NaH (space group Fm-3m), at 3 GPa by GGA-PBE => ν (Hill average) 0.211, longitudinal sound velocity vl (polycrystalline) 6.517 km/s, polycrystalline transverse sound velocity 3.942 km/s, Debye temperature derived from elastic moduli 555.9 K
cubic CaAuBi by GGA-PBEsol => ν (Hill average) 0.293, longitudinal sound velocity vl (polycrystalline) 3.251 km/s, polycrystalline transverse sound velocity 1.759 km/s, Debye temperature derived from elastic moduli 195.3 K